DFT results

Compound	Symmetry	System	Theory	Result
Sc2MnPt9	P4/mmm	neutral Mn-on-Pt antisite (site 1 of 4), 24-atom cell	r²SCAN	mean density of states in a window of roughly ±0.4 eV centred on E<sub>F</sub> 0.610 states/eV per atom; spin polarization near the Fermi level 17.81 %; total spin moment per cell 12.96 μ_B; largest single-site spin moment (m<sub>max</sub>) 4.195 μ_B
Cu<sub>2</sub>SiSeTe<sub>2</sub>(010)	Cmc2<sub>1</sub>	thickness t = 3.5 Å	WC	ionization potential (IP) 4.8 eV